Calculated properties

ωB97M-V/SMD//B3LYP-D4 predicts that the transition state in the aqueous cleavage of the In-N bond of InF2(H2O)-NHIn(OH)2(H2O) (a cluster model of InN) by acid hydrolysis with H3O⁺ (3 further explicit waters, etchant at 1 mol/L, hydrolysis; at this point: In-N breaks and H transfer) has a Wiberg bond order between the central In and the leaving N of 0.12, a charge of the central In in Knizia's intrinsic atomic orbital scheme of 1.64 e and an IAO partial charge of the leaving nitrogen atom of -1.02 e.